{"formula": "Cd2 Hg2 Se1 Te3", "sg": "P3m1", "xc": "Stillinger-Weber (force field)", "VRH shear modulus G [GPa]": 18.05, "isotropic Young's modulus in the Voigt–Reuss–Hill (VRH) scheme [GPa]": 47.70, "C11 [GPa]": 70.43, "C12 [GPa]": 33.70, "C13 [GPa]": 29.87, "C33 [GPa]": 72.48}
{"formula": "WVSe3S", "case": "sheet", "xc": "DFT-PBEsol", "ΔEf [eV/atom]": -0.70}
{"formula": "(1 0 0)-oriented Ba1 O4 Ru1 Sr1 surface", "sg": "I4mm", "case": "3.9 Å thick layer", "xc": "DFT-PBEsol", "surface energy [J m⁻²]": 0.85}
{"formula": "YTe3", "sg": "Cmcm", "case": "sheet, 1 layer", "xc": "PBE+D3(BJ)", "ΔEf [eV/atom]": -0.90}